Calculations on an N atom (in C12H29N3Ta; bonded to C and Ta) of the adsorbed product of the step O-H* + Ta(NtBu)(NEt2)3 → O-Ta(NtBu)(NEt2)2* + HNEt2 on hydroxylated α-Al2O3(0001), with 15.3 bridging OH per nm² (coverage 0.73 per nm²) with PBEsol ΔSCF on r2SCAN+rVV10 geometries (remark: not checked against measurements; the product may have lower forms) yield a core-level N 1s binding-energy shift (relative to N bonded to C and Ta in gaseous Ta(NtBu)(NEt2)3) of -1.25 eV.

With HSE06 at r2SCAN's lattice, we obtain for the P-Al pair (P_Te–Al_Zn) in sphalerite zinc telluride (charge 0, C3v symmetry, local vibrational mode: the highest of 6 found about its light atoms, shared by the defect's Al and P) (remark: the defect has a further local mode, which wasn't calculated; further local modes may be missing) a harmonic wavenumber (64-site cell, one k-point) of 426 cm-1.

Calculations on an adsorbed Sn5 cluster on the basal plane of monolayer 1T-HfS₂ (unreacted with the surface) with r2SCAN+rVV10 (remark: this method missed its lab check) yield an energy of the heaped or upright form less the flat-lying form of -0.14 eV.

With harmonic transition-state theory on rev-vdW-DF2, we obtain for the reaction TiF4* → TiF3* + F* on Al-terminated Al3Ti(110) precovered with 17.1 H per nm² (1.4 nm² cell) (remark: this method missed its lab check on clean surfaces' barriers; the layer rearranges into a higher form than its reference, and a lower one may exist; the search may have missed a lower arrangement of the layer; may be too fast, as any rise to the separated fragments isn't counted) a log10 of the forward rate constant in s⁻¹ (200 °C) of 6.9, a log10 of the forward rate constant in s⁻¹ (300 °C) of 7.6, a log10 of the forward rate constant in s⁻¹ (400 °C) of 8.2 and a log10 of the reaction probability per collision from the gas (300 °C, if the layer doesn't block it) of -0.4.

Calculations on a C atom (in a molecule with no bond to the surface; bonded to H, 2 C and Ru; one of 5 alike) of intact adsorbed RuCpEt(CO)2 on silanol-terminated SiO₂ (α-cristobalite, (101) face) with 4.9 single ≡Si–OH sites per nm² (coverage 0.61 per nm²) with HSE06 ΔSCF on r2SCAN+rVV10 geometries (remark: its lab check passed, but had no case like this) yield a core-level C 1s binding energy (from the vacuum level of the adsorbate-free surface, calibrated to one measured line) of 290.77 eV.

With r2SCAN+rVV10, we obtain for the reaction Si-CH3 + CH3OH → Si-OCH3 + CH4 of one molecule with one Si-CH3 bond in organosilicate glass (SiCOH) with one methyl group to three Si (modelled as Si30C10O55H30) (at one 1.83 Å bond picked for a low transition state, with the attacked Si bonded to 3 O and 1 C, and the leaving C to 3 H and 1 Si at angles of 108°, 112° and 113° to the bond) (remark: not checked against measurements; the glass is a bond-switching model) an energy of the molecule beside the bond before it reacts (relative to the free gas and the empty glass) of -0.51 eV.

Calculations on the band of the antisymmetric deformation of CH3 bonded to N (the higher in wavenumber of 2 such; 2 modes per cell) at the reacting site before the step NMe2* + H* → HNMe2 (earlier: HNMe2 dissociates at a bond to H) on Rh(111) (clean) (1.0 nm² cell) with r2SCAN+rVV10 (remark: such values missed their lab check in r2SCAN+rVV10) yield a harmonic wavenumber of the band's lowest mode of 1451 cm-1 and a harmonic wavenumber of the band's highest mode of 1469 cm-1.

With rev-vdW-DF2, we obtain for CHCCHCO adsorbed on the Al/Ru termination of RuAl(110) (remark: this method missed its lab check on binding energies) a harmonic free energy of adsorption at 10 Pa (200 °C) of -2.78 eV, a harmonic free energy of adsorption at 10 Pa (300 °C) of -2.46 eV and a harmonic free energy of adsorption at 10 Pa (400 °C) of -2.14 eV.

With PBEsol on HSE06 geometries, we obtain for Se on O's site in monoclinic HfO2 (P21/c) (charge +3, spin 1/2, on the O site with 3 Hf at a mean 2.08 Å, about C1 symmetry, nucleus: Se with 2 O at 1.93 to 1.98 Å and 3 Hf at 2.55 to 2.83 Å, part of the defect and with the most spin) (remark: this charge is never the stable one) a net spin on the atom (in its Voronoi cell) of 0.419 electrons.

Calculations on gaseous HfH2 (name: hafnium dihydride) with r2SCAN-D4//ωB97X-D3(BJ) yield an adiabatic electron affinity of 0.63 eV.

With rev-vdW-DF2, we obtain for solid Os(C10H22N2)O2 (C10H22N2 has SMILES CC(C)(C)[N-]CC[N-]C(C)(C)C) (molecular crystal, space group Pbcn, 4 formula units per primitive cell) (remark: this method missed its lab check on differences between like compounds; melting and decomposition are ignored; this method overstates metal-organics' vapor pressures, on average over tenfold; this functional's sublimation energies depend on the pseudopotentials) a log10 of the vapor pressure in Pa (25 °C) of -3.7, a log10 of the vapor pressure in Pa (100 °C) of 0.3, a log10 of the vapor pressure in Pa (150 °C) of 2.2, a log10 of the vapor pressure in Pa (200 °C) of 3.6 and a sublimation temperature at a vapor pressure of 1 Torr of 421 K.

Calculations on the transition state of the gas-phase abstraction Rh(EtCp)(cod) + OH → Rh(cyclo[CH2CH2CHCHCH2CHCHCH])(EtCp) + H2O (doublet path; cod: 1,5-cyclooctadiene) with ωB97X-D3(BJ) yield a magnitude of the imaginary frequency of 1517 cm-1, a Rh-O distance (additional bond between the two reactants) of 2.40 Å, a Rh-O Mayer bond order (additional bond between the two reactants) of 0.39, a total Hirshfeld charge on the first reactant's atoms of 0.26 e and a net spin population on the first reactant's atoms of 0.86.

With RPBE, we obtain for a single W adatom on the Cu(111) surface whose outermost layer is one-quarter Pt (remark: not checked against measurements; the adatom is metastable, as it's lower once it enters or rearranges the surface; the added element's arrangement is assumed) a hopping diffusion barrier in the easiest direction of 0.284 eV and a barrier for exchange with a surface atom of 0.689 eV.

With r2SCAN on HSE06 geometries, we obtain for the vacancy-Al pair (V_O–Al_Si) in zircon (ZrSiO₄) (charge 0, spin 1/2, about Cs symmetry, nucleus: Zr with 8 O at 2.12 to 2.28 Å, 3.63 Å from the atom with the most spin) (remark: the isotropic part lacks core polarization; in a test radical the isotropic part was over 25% off the all-electron value) an axial ⁹¹Zr hyperfine coupling b (A∥ = a + 2b) of -1.60 MHz.

Calculations on the H-decorated V_O near the interface of SiO₂ on the polar faces of 4H-polytype SiC (3.1 Å into the amorphous SiO2 from interface 1, the Si face, (0001), of 4H-SiC against SiO2) with DFT (r2SCAN) (remark: one site in one model; the same calculation in HSE06 missed its lab check) yield a transition level above valence band of 4H-SiC (+1/0) of 2.02 eV.

With DFT-PBEsol, we obtain for an isolated Co adatom on Ir(111) covered with 0.25 ML of C (remark: not checked against measurements; the added element's arrangement is assumed) a hopping diffusion barrier in the easiest direction of 1.821 eV.

Calculations on a (101) superlattice of rutile TiO2 and GeO2 (2 and 2 cation planes in turn, stress-free, space group P21/c) with r2SCAN+rVV10 (remark: not checked against measurements) yield an effective coordination number of Ge of 6, a largest displacement of Ge from its ideal site of 0.04 Å and a largest displacement of O from its ideal site of 0.09 Å.

With r2SCAN+rVV10, we obtain for α-In₂Se₃-type In₂SeTe₂ QL, atomic order Se-In-Te-In-Te (bottom first) (relaxed from a polar start, fourfold metal below and sixfold above) (remark: not checked against measurements; rough, as the gap is nearly or fully closed; another form is lower than the polar one) a valence band maximum relative to the vacuum above (at 0.23 of the way from Γ to M) of -5.588 eV and a conduction band minimum relative to the vacuum above (at Γ) of -5.497 eV.

With TASK, we obtain for a vacant O site near the interface of SiO₂ on the (110) surface of Si₀.₇₅Ge₀.₂₅ strained to Si (0.7 Å into the amorphous SiO2 from interface 1, at a site bonded to 2 Si) (remark: one site in one model; shallow levels aren't counted) a stable charge across the gap of Si0.75Ge0.25 of 0.00 e.

Calculations on Mo on Ga's site in zinc-blende GaAs (F-43m) (net spin 1 μB at charge 0 and 0 μB at charge -1) with HISS (remark: the spin is unsure; such barriers missed their lab check, and real ones can be far lower) yield a classical capture barrier from the configuration-coordinate curves (electron capture at charge 0) of 0.12 eV and a Marcus capture barrier (electron capture at charge 0) of 0.12 eV.

Calculations on MoF₆* + SiCl₃* → MoF₅* + SiCl₃F* on Si-terminated h-MoSi₂(101̄1) with RPBE//rev-vdW-DF2 (remark: the surface itself rearranges; only an estimate, as no saddle converged; further bonds break past the saddle) yield an activation barrier from the separately adsorbed reactants of 1.17 eV.

Calculations on the etch step F(g) → F (on its neighbour Si), with the surface's C-Si parted (the first reaction of F• near the C-Si back bond of (*Si)3CF) on monolayer-F-covered 4H-SiC(0001̄), one F per top-layer C atom (0.98 nm² cell) with transition-state theory on HSE06-D3(BJ)//r2SCAN+rVV10 (remark: this method missed its lab check on barriers; another bond may react more easily; on the hexagonally stacked one of this polytype's two terraces; semilocal DFT tends to lower or remove radicals' barriers) yield a log10 of the rate of crossing the barrier in s⁻¹ (from the gas at 1 Torr, per free site, 25 °C) of 1.4, a log10 of the rate of crossing the barrier in s⁻¹ (from the gas at 1 Torr, per free site, 250 °C) of 2.6 and a log10 of the rate of crossing the barrier in s⁻¹ (from the gas at 1 Torr, per free site, 600 °C) of 3.4.

With DFT (r2SCAN), we obtain for an In atom (bonded to 5 O; 2.65 Å from the defect) at an O vacancy holding two H (charge +2; as one H on metal and a hydroxyl; the missing O was bonded to 2 In and 2 Zn; nearest metals In at 2.1 Å, Zn at 2.1 Å, Zn at 2.4 Å, In at 2.8 Å and Zn at 3.0 Å) in amorphous In-Zn oxide (In:Zn = 1:2) (remark: not checked against measurements; a learned potential made the glass; without the cell's charged background, about 0.2 eV higher per unit of positive charge; with the core hole its sign may differ) an initial-state In 1s binding-energy shift (relative to its element's mean in the defect-free film) of 0.16 eV and an initial-state In 1s binding-energy shift (relative to the same atom without the defect) of 0.28 eV.

With DFT-PBEsol, we obtain for L1₂ Al₃Sc Σ11 (113)[11̄0] symmetric tilt grain boundary with Cu replacing Al (0.9 solute atoms per nm²) (remark: not checked against measurements; the solute's site lies off the boundary plane) a segregation energy from the same sort of site in bulk Al3Sc (negative if bound) (most stable site) of 0.12 eV.

Calculations on an N atom (bonded to 2 C and Sn, and to Zr of the surface; one of 2 alike) of intact adsorbed Sn(NMe2)4 on hydroxylated monoclinic ZrO₂ (1̄11) facet with 4.5 μ-OH groups per nm² (coverage 0.75 per nm²) with r2SCAN+rVV10 (remark: a bond of the surface opens) yield a shortest bond length N-C of 1.47 Å, a longest bond length N-C of 1.48 Å, a bond length N-Sn of 2.16 Å, a bond length N-Zr (to the surface) of 2.50 Å and a height above the adsorbate-free surface's top heavy atom of 1.0 Å.

With hybrid DFT (HSE06), we obtain for the Te-Sb pair (Te_Si–Sb_Si) in silicon-I (charge 0, spin 1/2, about C3v symmetry, nucleus: Si with 3 Si at 2.33 to 2.34 Å and 1 Te at 2.57 Å, with the most spin, mean of 3 alike) (remark: the cell is far too small for this state; the isotropic part lacks core polarization) an isotropic ²⁹Si hyperfine coupling a of -11.8 MHz and an axial ²⁹Si hyperfine coupling b (A∥ = a + 2b) of -9.73 MHz.

Calculations on an O atom (neighbours Ga at 1.80 Å (which has 4 O), Ga at 1.83 Å (4 O), In at 2.22 Å (4 O); 3.0 Å from the defect) at an O vacancy (charge 0; the missing O was bonded to 1 In and 3 Ga; nearest metals In at 1.8 Å, Ga at 1.9 Å, Ga at 2.3 Å, Ga at 2.3 Å and Ga at 3.2 Å) in amorphous InGaO_x (In/Ga = 1/2) (1 eV broadening, energy scale calibrated to ZnO's measured peak) with r2SCAN with a full core hole (remark: not checked against measurements; a learned potential made the glass) yield a peak cross-section of the O K-edge absorption (1st of 4 peaks) of 0.85 Mb, a peak cross-section of the O K-edge absorption (2nd of 4 peaks) of 1.04 Mb, a peak cross-section of the O K-edge absorption (3rd of 4 peaks) of 0.53 Mb and a peak cross-section of the O K-edge absorption (4th of 4 peaks) of 0.43 Mb.

With r2SCAN+rVV10//rev-vdW-DF2, we obtain for gaseous GaC6H16N in the saturated vapor over solid Ga2(NiPr2)2H4 (molecular crystal, space group C2/c, 2 formula units per primitive cell, hypothetical packing copied from the Al analogue) (remark: the same calculation in rev-vdW-DF2 missed its lab check on differences between like compounds; melting and decomposition are ignored; a very soft mode may overstate the entropy and pressure) a mole fraction (at the temperature where the vapor pressure is 1 Torr) of 0.028.

Calculations on an O atom (bonded to 1 Zn at 1.95 Å and 2 In at 2.05 to 2.19 Å; 2.8 Å from the defect's centre; 6.5 Å into the amorphous In3GaZn2O8 from the other interface) at Al on In's site with added H (charge +1; 6.9 Å into the amorphous In3GaZn2O8 from the interface) in a stack of amorphous Al2O3 on amorphous In3GaZn2O8 with r2SCAN ΔSCF on HSE06 geometries (remark: atoms' shifts narrowly missed their lab check; one small model of the interface) yield a core-level O 1s binding-energy shift (relative to the same atom without the defect) of 0.59 eV.

Calculations on thermal atomic layer deposition of W on W(110) using WCl₆, NH₃ and H₂, pulsed in that order (doses: 10 Pa for 2 s then 100 Pa for 10 s then 100 Pa for 10 s, with 5 s purges) with a mean-field microkinetic model on optB88-vdW//rev-vdW-DF2 (worse than guessing on published processes) (remark: this model missed its lab check; depends on steps whose barriers are unknown; saturation is unsure, as dense layers rebuild the surface; self-limited growth) yield a net W growth per cycle (400 °C) of 0.61 atoms/nm².

With DFT (r2SCAN), we obtain for a Ga atom (bonded to 4 O at 1.84 to 1.89 Å) in amorphous Ga-Zn oxide (Ga:Zn = 1:2) (defect-free, quenched sample 4) (remark: such values missed their lab check; a learned potential made the glass; the sign means little, as η is near 1) a quadrupole coupling C_Q of ⁷¹Ga of -11.9 MHz and a field-gradient asymmetry η of 0.99.

With r2SCAN+rVV10 + harmonic transition-state theory on rescaled r2SCAN geometries and vibrations, we obtain for Br migration by the interstitial mechanism in RhSi (Pnma) (at rest Br takes a site of Si and pushes that atom out, in the fastest direction, along [010], under 1 bar of Br2, as if the solution stayed dilute and no compound formed) (remark: not checked against measurements; the lowest interstitial has a host atom off its site, which may take a high barrier to reach; the small cell strains the interstitial, raising its energy; the small cell strains the saddle, raising its energy; a lower path may have been missed) a log10 of the permeability in atoms/(m s) (100 °C) of -87.0, a log10 of the permeability in atoms/(m s) (400 °C) of -40.4 and a log10 of the permeability in atoms/(m s) (800 °C) of -18.8.